r²SCANh gives tetragonal In2BiP (I-42d) a ΔEf of -0.22 eV per atom.
DFT-r2SCAN predicts that monoclinic Hg4In5Te (C2/m) has a ΔEf of -0.09 eV per atom.
DFT-r2SCAN gives tetragonal KNaGdNbO5 (P4/nmm) a ΔEf of -2.90 eV per atom.
DFT-r2SCAN gives monoclinic Ba2Sc2(B2O5)(BO3)2 (C2/c) a ΔEf of -3.16 eV per atom.